Within r²SCAN+rVV10, wurtzite GeC (P63mc) (remark: doubtful: it includes the strain energy of another functional's geometry) is found to have a ΔE relative to Cm of -383.5 meV atom⁻¹.

wurtzite ZnS (starting prototype: wurtzite) was studied in Stillinger-Weber (force field), where its ΔE relative to Cm equals -0.01 meV atom⁻¹.

Within GGA-PBEsol, ZnSnO<sub>3</sub> (R3c, #161) (remark: doubtful: it includes the strain energy of another functional's geometry) is found to have a ΔE relative to Cm of -174.6 meV atom⁻¹.

Within r2SCAN meta-GGA, ZnSiO<sub>3</sub> (Pnma, #62) (remark: doubtful: it includes the strain energy of another functional's geometry) is found to have a ΔE relative to Cm of -80.55 meV atom⁻¹.

Within r²SCAN+D3(BJ), ordered AlP<sub>0.5</sub>As<sub>0.5</sub> (R3m, #160) (remark: doubtful: it includes the strain energy of another functional's geometry) is found to have a ΔE relative to Cm of 1.09 meV atom⁻¹.

SiC (P-6m2, #187) was studied in PET-MAD-S 1.6 (machine-learned potential), where its ΔE relative to Cm equals 437.0 meV atom⁻¹.

Within GGA-PBE, LiAgF2 (R-3m) (remark: doubtful: it includes the strain energy of another functional's geometry) is found to have a ΔE relative to Cm of -35.50 meV atom⁻¹.

ordered Si<sub>0.5</sub>Sn<sub>0.5</sub> (Fm-3m, #225) was studied in SevenNet-0 (machine-learned potential), where its ΔE relative to Cm equals 174.2 meV atom⁻¹.

CoAl (R-3m, #166) was studied in SevenNet-0 (machine-learned potential), where its ΔE relative to Cm equals 156.8 meV atom⁻¹.

MgZn<sub>2</sub>O<sub>3</sub> (Imm2, #44) was studied in rigid-ion Morse (force field), where its ΔE relative to Cm equals -0.56 meV atom⁻¹.

TlSe-type InGaSe2 (I4/mcm) was studied in DFT-LDA (remark: doubtful: it includes the strain energy of another functional's geometry), where its ΔE relative to Cm equals 46.03 meV atom⁻¹.

Within vdW-DF-cx, ordered Mg<sub>0.5</sub>Zn<sub>0.5</sub>O (R-3m, #166) is found to have a ΔE relative to Cm of -68.94 meV atom⁻¹.

Within GGA-PBE, SnSi<sub>2</sub> (Fm-3m, #225) (remark: doubtful: it includes the strain energy of another functional's geometry) is found to have a ΔE relative to Cm of 596.3 meV atom⁻¹.

Within bond-order (force field), ordered CdSe<sub>0.5</sub>Te<sub>0.5</sub> (R3m, #160) is found to have a ΔE relative to Cm of 6.07 meV atom⁻¹.

SiO<sub>2</sub> (I4<sub>1</sub>/amd, #141) was studied in GGA-PBE (remark: doubtful), where its ΔE relative to Cm equals 229.9 meV atom⁻¹.

Within SevenNet-0 (machine-learned potential), NaLaZr2O6 (Fm-3m) is found to have a ΔE relative to Cm of 103.8 meV atom⁻¹.

wurtzite SiGe (P63mc) was studied in GGA-PBEsol, where its ΔE relative to Cm equals 16.94 meV atom⁻¹.

CuAu-ordered GaAlN2 (P-4m2) was studied in GGA-PBEsol, where its ΔE relative to Cm equals 9.59 meV atom⁻¹.

Pb2ZrHfO6 (R3m) was studied in r2SCAN meta-GGA (remark: doubtful: it includes the strain energy of another functional's geometry), where its ΔE relative to Cm equals -0.64 meV atom⁻¹.

Within PBE+D3, CuAu-I ordered In<sub>0.5</sub>Ga<sub>0.5</sub>As (remark: doubtful: it includes the strain energy of another functional's geometry) is found to have a ΔE relative to Cm of -5.95 meV atom⁻¹.

Within PET-OMat-S (machine-learned potential), YNb (Pm-3m, #221) is found to have a ΔE relative to Cm of 249.6 meV atom⁻¹.

Within GGA-PBE, orthorhombic LaYO3 (Pnma) (started as Pnma) is found to have a ΔE relative to Cm of -23.92 meV atom⁻¹.

Bi2SeTe2 (R3m) was studied in DFT-LDA (remark: doubtful: it includes the strain energy of another functional's geometry), where its ΔE relative to Cm equals -73.16 meV atom⁻¹.

Within GGA-PBE, CuZr (Pm-3m, #221) (remark: doubtful: it includes the strain energy of another functional's geometry) is found to have a ΔE relative to Cm of 28.19 meV atom⁻¹.

Within GGA-PBE, CdMnS<sub>2</sub> (P3m1, #156) (remark: not the ground state; doubtful: it includes the strain energy of another functional's geometry) is found to have a ΔE relative to Cm of 9.13 meV atom⁻¹.

alpha′-Ag<sub>3</sub>In (Pm-3m, #221) was studied in DFT-LDA (remark: doubtful: it includes the strain energy of another functional's geometry), where its ΔE relative to Cm equals -60.86 meV atom⁻¹.

Within r²SCAN+rVV10, MgCdTe2 (I-42d) is found to have a ΔE relative to Cm of -2.03 meV atom⁻¹.

Within r2SCAN meta-GGA, Ta2O5 (I4/mmm) is found to have a ΔE relative to Cm of 119.2 meV atom⁻¹.

ordered Sn<sub>0.5</sub>Ge<sub>0.5</sub> (P6<sub>3</sub>/mmc, #194) was studied in SCAN (remark: doubtful: it includes the strain energy of another functional's geometry), where its ΔE relative to Cm equals 169.1 meV atom⁻¹.

CdSnO3 (Pnma) was studied in GGA-PBEsol, where its ΔE relative to Cm equals -101.1 meV atom⁻¹.

ordered ZnS<sub>0.5</sub>Se<sub>0.5</sub> (R3m, #160) was studied in WC (remark: doubtful: it includes the strain energy of another functional's geometry), where its ΔE relative to Cm equals 5.58 meV atom⁻¹.

Within GGA-PBEsol, ordered In<sub>0.5</sub>Al<sub>0.5</sub>N (I-42d, #122) is found to have a ΔE relative to Cm of -60.42 meV atom⁻¹.